crystal; symmetry; theory; specific heat at constant volume at 298 K [J/g·K]
Ca2Al3O5(OH)3; Cmce; r²SCAN; 0.862
Lu2ZrO5; Cmcm; r²SCAN; 0.302
Rb2AgBrF8; Immm; r²SCAN; 0.516
Ba2ZnSbP; P21/m; r2SCAN+rVV10; 0.243